First-principles data

crystal & space group & system & functional & remark & result \\
\hline
KO (010) on NaBr (100) & - & - & r²SCAN+rVV10 with HSE06 band edges & - & valence offset (film less substrate) 2.83 eV; conduction offset (film less substrate) 1.73 eV \\
CrSi$_{2}$ (10$\bar{1}$0)/KCl (110) junction & - & - & r²SCAN+rVV10 & - & shortest distance across 2.32 Å \\
Si$_{0.65625}$Ge$_{0.21875}$Sn$_{0.125}$/Ge (substrate: Ge(001)) & - & - & HSE06 with spin–orbit coupling & - & hole barrier from the first layer into the second -0.318 eV; theoretical first layer's gap 0.724 eV; theoretical second layer's gap 0.716 eV \\
Fm-3m PaN(110) on Pbcn Rh2O3(001) & - & - & r²SCAN+rVV10 with HSE06 band edges & this method failed a lab check: a barrier's change between two metals on one substrate & electron barrier 0.972 eV; hole barrier 1.59 eV \\
Al$_{0.625}$Ga$_{0.375}$As$_{0.25}$Sb$_{0.75}$/AlSb$_{0.375}$As$_{0.625}$ (substrate: InP(110)) & - & - & HSE06 with spin–orbit coupling & - & electron barrier from the first layer into the second -0.00379 eV; hole barrier from the first layer into the second 0.550 eV; theoretical first layer's gap 1.02 eV; theoretical second layer's gap 1.57 eV \\
Ag (111)/TlInSe$_{2}$ (110) junction & - & - & r²SCAN+rVV10 & this method failed a lab check: work of separation & work of separation 0.559 J/m² \\
Ga$_{2}$AsP (100) [zincblende (110)] on SrBr$_{2}$ (001) & - & - & r²SCAN+rVV10 with HSE06 band edges & - & valence offset (film less substrate) 1.83 eV; conduction offset (film less substrate) -1.92 eV \\
ScB$_{12}$ (111) on top of SnS (100) & - & - & r²SCAN+rVV10 with HSE06 band edges & this method failed a lab check: a barrier's change between two metals on one substrate & electron barrier 0.199 eV; hole barrier 1.03 eV \\
PdCu$_{3}$ (110)/TiC (100) junction & - & - & r²SCAN+rVV10 & - & work of separation 2.57 J/m²; shortest distance across 1.93 Å; contact potential -0.176 eV \\
Na$_{2}$Se (110) on Si (100), lattice match 3 & - & - & r²SCAN+rVV10 with HSE06 band edges & - & valence offset (film less substrate) -1.93 eV; conduction offset (film less substrate) -0.0946 eV \\
SrCO$_{3}$ (101)/triclinic HfZrO$_{4}$ (001) [baddeleyite (001)] junction & - & - & r²SCAN+rVV10 & - & work of separation 1.07 J/m²; shortest distance across 2.21 Å; interface dipole -2.45 eV \\
MgO$_{2}$H$_{2}$ (0001) on GaAs (110), lattice match 2 & - & - & r²SCAN+rVV10 with HSE06 band edges & - & valence offset (film less substrate) -0.547 eV; conduction offset (film less substrate) 4.69 eV \\
Fe3Ni12Zn & P4/mmm & (112) surface & DFT (r2SCAN) & - & surface energy 2.43 J/m² \\
MnTe (10$\bar{1}$2) on Cu$_{2}$MgSiS$_{4}$ (110) & - & - & r²SCAN+rVV10 with HSE06 band edges & - & valence offset (film less substrate) 0.963 eV; conduction offset (film less substrate) -1.08 eV \\
tetragonal GeO$_{2}$ (101) on LaNbO$_{4}$ (110) & - & - & r²SCAN+rVV10 with HSE06 band edges & - & valence offset (film less substrate) -0.410 eV; conduction offset (film less substrate) -1.92 eV \\
GaAs (110) on SnO$_{2}$ (100) & - & - & r²SCAN+rVV10 with HSE06 band edges & - & valence offset (film less substrate) 3.20 eV; conduction offset (film less substrate) 1.65 eV \\
CdS0.625Te0.375/CdSe on CdSe(110) & - & - & HSE06 with spin–orbit coupling & - & electron barrier from the first layer into the second -0.175 eV; hole barrier from the first layer into the second 0.281 eV; theoretical first layer's gap 1.28 eV; theoretical second layer's gap 1.39 eV \\
TiSi2 on SiGe(110) & - & - & DFT (r2SCAN) & - & interface energy 1.49 J/m² \\
Sn (110)/Cu$_{3}$Sn (021) junction & - & - & r²SCAN+rVV10 & - & work of separation 1.48 J/m²; shortest distance across 2.58 Å; contact potential 0.0309 eV \\
IrGe in contact with ZnTe (001) & - & - & r²SCAN with HSE06 band edges & this method failed a lab check: a barrier's change between two contacts on one III–V crystal; this method failed a lab check: a barrier's change between two nitrides or other such compounds on Si or Ge & electron barrier 1.53 eV; hole barrier 0.432 eV \\
HfC (100)/Ba$_{3}$As$_{14}$ (001) junction & - & - & r²SCAN+rVV10 & this method failed a lab check: work of separation & work of separation 0.664 J/m² \\
Cu (100) on top of ZnGa$_{2}$Se$_{4}$ (100) & - & - & r²SCAN+rVV10 with HSE06 band edges & this method failed a lab check: a barrier's change between two metals on one substrate & electron barrier 1.31 eV; hole barrier 1.11 eV \\
InP (100)/monoclinic Ga$_{2}$O$_{3}$ (100) junction & - & - & r²SCAN+rVV10 & - & work of separation 0.656 J/m²; shortest distance across 2.24 Å; interface dipole -0.0149 eV \\
Ti3Cd on amorphous SiO2 & - & - & r²SCAN with HSE06 band edges & a learned potential made the glass; doubtful & hole barrier 5.45 eV \\
ZnSiAs$_{2}$ (110) on GdGaO$_{3}$ (100) & - & - & r²SCAN+rVV10 with HSE06 band edges & 4f levels left out & valence offset (film less substrate) 3.96 eV; conduction offset (film less substrate) -0.170 eV \\
NiGe (101) on top of Ag$_{3}$AsS$_{3}$ (11$\bar{2}$0) & - & - & r²SCAN+rVV10 with HSE06 band edges & this method failed a lab check: a barrier's change between two metals on one substrate & electron barrier 1.24 eV; hole barrier 0.538 eV \\
P42/mnm FeF2(110) on P41212 SiO2(100) & - & - & r²SCAN+rVV10 with HSE06 band edges & - & valence offset (film less substrate) 3.22 eV; conduction offset (film less substrate) -0.630 eV \\
cubic GeTe (100) on Li$_{3}$P (0001), lattice match 4 & - & - & r²SCAN+rVV10 with HSE06 band edges & - & valence offset (film less substrate) 0.308 eV; conduction offset (film less substrate) -0.695 eV \\
LaOF (101)/V$_{2}$MoO$_{8}$ (010) junction & - & - & r²SCAN+rVV10 & - & shortest distance across 1.76 Å; interface dipole -1.19 eV \\
TiN in contact with SiGe (110) & - & - & r²SCAN with HSE06 band edges & this method failed a lab check: a barrier's change between two nitrides or other such compounds on Si or Ge & electron barrier 0.675 eV; hole barrier 0.360 eV \\
ZrSi$_{2}$ in contact with AlAs (110) & - & - & r²SCAN with HSE06 band edges & this method failed a lab check: a barrier's change between two contacts on one III–V crystal; this method failed a lab check: a barrier's change between two nitrides or other such compounds on Si or Ge & electron barrier 0.827 eV; hole barrier 1.17 eV \\
monolayer GaTe on Fe(110) & - & - & r²SCAN+rVV10 & - & unrelaxed work of separation 1.22 J/m²; spacing 2.43 Å; work function of the contact 5.03 eV; change of vacuum level on adding the sheet -0.854 eV \\